Ta2Nb5VN8 (space group P3m1), at 6 GPa / PET-MAD-S 1.6 (machine-learned potential) / volume 12.4 Å³/atom
NaLi$_{2}$F$_{3}$ (space group Immm, no. 71) / PBE / volume 10.2 Å³/atom